{"formula": "a Si vacancy with added 3 H near the interface of pseudomorphic Si0.5Ge0.5 on Si(001)", "case": "3.4 Å into the Si from interface 1", "xc": "r2SCAN meta-GGA", "remark": "one site in one model; the defect moves or rebonds away from this site; not checked against measurements", "binding energy of 3 H relative to free atoms (positive = bound), in charge state -1 before and after [eV]": 8.91}
{"formula": "Ga vacancy with added 3 H near the interface of Si3N4 on the polar faces of Al0.25Ga0.75N", "case": "3.2 Å deep in Al0.25Ga0.75N, measured from interface 1, its cation face (0001) adjoining Si3N4", "xc": "r2SCAN meta-GGA", "remark": "one site in one model; not checked against measurements", "binding energy of 3 H relative to free atoms (positive = bound), in charge state 0 before and after [eV]": 13.77, "Eb relative to 3 isolated H atoms (Eb > 0 if bound), EF at midgap of Al0.25Ga0.75N [eV]": 13.43, "energy gained on binding 3 isolated hydrogen atoms, Fermi level at the CBM of Al0.25Ga0.75N [eV]": 9.53}
{"formula": "Si vacancy with added 3 H near the interface of nitrided SiO2 on 4H-SiC(11-20)", "case": "interface 1, depth 2.2 Å on the 4H-SiC side", "xc": "HSE06 hybrid DFT", "remark": "one site in one model; the defect moves or rebonds away from this site; includes a wider rearrangement of the stack; its depth differs with its charge; not checked against measurements", "binding energy of 3 H relative to free atoms (positive = bound), in charge state +2 before and after [eV]": 8.22}
{"formula": "V_Si(H)_3 defect near the interface of a SiO2 overlayer on Si(001), model 2", "case": "in the silicon, 2.7 Å away from interface 1", "xc": "r2SCAN meta-GGA", "remark": "one site in one model; includes a wider rearrangement of the stack; not checked against measurements", "binding energy of 3 H relative to free atoms (positive = bound), in charge state +1 before and after [eV]": 9.01, "binding energy of 3 H relative to free atoms (positive = bound), in charge state 0 before and after [eV]": 8.91, "binding energy of 3 H relative to free atoms (positive = bound), in charge state -1 before and after [eV]": 8.39, "binding energy relative to 3 free H atoms (positive if bound), Fermi level at the VBM of Si [eV]": 8.96, "binding energy relative to 3 atomic H (positive if bound), Fermi level at the center of the Si bandgap [eV]": 8.89, "binding energy w.r.t. 3 gas-phase H atoms (positive when bound), Fermi level at the conduction band edge of Si [eV]": 8.51}
{"formula": "V_GaH_3 complex near the Al2SiO5/GaN(0001) interface", "case": "3.5 Å deep in GaN, interface 1, Ga-face (0001) GaN/Al2SiO5", "xc": "HSE06 hybrid DFT", "remark": "one site in one model; the defect moves or rebonds away from this site; includes a wider rearrangement of the stack; an unsure charge correction; its depth differs with its charge; not checked against measurements", "binding energy of 3 H relative to free atoms (positive = bound), in charge state +4 before and after [eV]": 10.43, "binding energy of 3 H relative to free atoms (positive = bound), in charge state +3 before and after [eV]": 9.56, "binding energy of 3 H relative to free atoms (positive = bound), in charge state +2 before and after [eV]": 9.48, "binding energy relative to 3 atomic H (positive if bound), EF = 0 at the GaN VBM [eV]": 12.73}